Calculated properties

## TbNi2Ge2 (space group I4/mmm, no. 139)
r²SCAN results
shear modulus: 55.3 GPa
modulus of elasticity: 145 GPa
Poisson ratio (ν): 0.31
crystal density: 8.80 g cm⁻³
bulk modulus B: 131 GPa
universal anisotropy factor AU: 0.21

## FeVO3 (space group P2_1/c, no. 14)
r²SCAN+U results
shear modulus: 59.1 GPa
modulus of elasticity: 158 GPa
Poisson ratio (ν): 0.34
crystal density: 4.81 g cm⁻³
bulk modulus B: 160 GPa
universal anisotropy factor AU: 0.89

## ilmenite-type MnGeO3 (space group R-3)
r²SCAN+U results
shear modulus: 69.6 GPa
modulus of elasticity: 186 GPa
Poisson ratio (ν): 0.33
crystal density: 5.57 g cm⁻³
bulk modulus B: 181 GPa
universal anisotropy factor AU: 1.2
lab value: MnGeO3 (orthopyroxene, Pbca): density = 4.777 g/cm³ (calculated from lattice constants, X-ray diffraction)

## B-Ta2O5 (space group C2/c, no. 15)
r²SCAN results
shear modulus: 77.7 GPa
modulus of elasticity: 197 GPa
Poisson ratio (ν): 0.26
crystal density: 8.75 g cm⁻³
bulk modulus B: 129 GPa
universal anisotropy factor AU: 1.0
lab value: Ta2O5 (phase not stated): shear modulus = 58 GPa (effective C44 of textured sputtered film, surface acoustic waves), Young's modulus = 119 GPa (film, e-beam deposited on Co-Cr substrate), Poisson's ratio = 0.23 (deposited film); Ta2O5 (rhombic): density = 8.2 g/cm³

## PdTe2Se4 (space group Cmmm, no. 65)
r²SCAN+rVV10 results
shear modulus: 13.3 GPa
modulus of elasticity: 36.5 GPa
Poisson ratio (ν): 0.37
crystal density: 5.97 g cm⁻³
bulk modulus B: 46.9 GPa
universal anisotropy factor AU: 3.6

## Y2Mo2Si2C (space group C2/m, no. 12)
r²SCAN results
shear modulus: 77.6 GPa
modulus of elasticity: 198 GPa
Poisson ratio (ν): 0.27
crystal density: 5.91 g cm⁻³
bulk modulus B: 144 GPa
universal anisotropy factor AU: 0.66

## TiV2Si6 (space group C222)
r²SCAN results
shear modulus: 151 GPa
modulus of elasticity: 353 GPa
Poisson ratio (ν): 0.16
crystal density: 4.53 g cm⁻³
bulk modulus B: 174 GPa
universal anisotropy factor AU: 0.12

## Mn2O3F (space group Amm2, no. 38)
r²SCAN+U results
shear modulus: 72.5 GPa
modulus of elasticity: 186 GPa
Poisson ratio (ν): 0.28
crystal density: 4.71 g cm⁻³
bulk modulus B: 113 GPa
universal anisotropy factor AU: 4.0

## Zr3Cu2In3 (space group P-62m, no. 189)
r²SCAN results
shear modulus: 49.6 GPa
modulus of elasticity: 129 GPa
Poisson ratio (ν): 0.30
crystal density: 7.90 g cm⁻³
bulk modulus B: 109 GPa
universal anisotropy factor AU: 1.5

## KH3Cl4 (space group R-3c, no. 167)
r²SCAN results
shear modulus: 5.8 GPa
modulus of elasticity: 15.1 GPa
Poisson ratio (ν): 0.29
crystal density: 1.79 g cm⁻³
bulk modulus B: 12.0 GPa
universal anisotropy factor AU: 0.20

## PtTe (space group R-3m, no. 166)
r²SCAN+rVV10 results
shear modulus: 28.8 GPa
modulus of elasticity: 75.6 GPa
Poisson ratio (ν): 0.32
crystal density: 11.7 g cm⁻³
bulk modulus B: 60.9 GPa
universal anisotropy factor AU: 1.6

## Cu2HgO4 (space group I4_1/amd, no. 141)
r²SCAN results
shear modulus: 16.2 GPa
modulus of elasticity: 45.0 GPa
Poisson ratio (ν): 0.39
crystal density: 7.47 g cm⁻³
bulk modulus B: 59.6 GPa
universal anisotropy factor AU: 20